monoclinic K2CdUS4 (P2/m)
functional: r2SCAN+rVV10
effective density of states for holes at T = 300 K: 2.1e+20 cm⁻³
separation of the two highest valence bands in the VBM spin channel: 0.41 eV
magnitude of the VBM offset between spin channels: 1.45 eV